Computed values

Ag$_{2}$CdGeTe$_{4}$ (I-4), temperature: 900, phases: crystal / r2SCAN / V$_{cryst}$ (AIMD, 900 K): 33.19 Å³ per atom